| Formula | Symmetry | System | Method | Remark | Result |
|---|---|---|---|---|---|
| MnZnF4 | Pnc2 | neutral F vacancy (next to 1 Mn and 2 Zn), 24-atom cell | r2SCAN0 | not the ground state; doubtful | calculated largest gap near E_F 2.161 eV |
| SnGeSeTe | R3m | - | AM05 | doubtful: the gap is so narrow that the bands may be inverted | orientationally averaged effective hole mass (harmonic average) 0.127 m_e |
| SiP2O7 | P21/c | neutral O vacancy (site 2 of 4), 40-atom cell, from the pure elements | HSE06 | - | defect formation enthalpy ΔH_f 4.61 eV |
| MgIn2Se2Te2 | C2 | - | HSE06 | - | heat of formation -0.75 eV per atom |